Calculations on hexagonal Ba1 Ca1 O2 [P6_3/mmc] with GGA-PBEsol yield an elastic constant C13 of 50.38 GPa, an elastic constant C33 of 190.5 GPa, an elastic constant C44 of 46.77 GPa, a Poisson's ratio (Voigt–Reuss–Hill average) of 0.275, a longitudinal sound velocity v_l (polycrystalline) of 5.467 km/s and a v_t (polycrystal) of 3.048 km/s.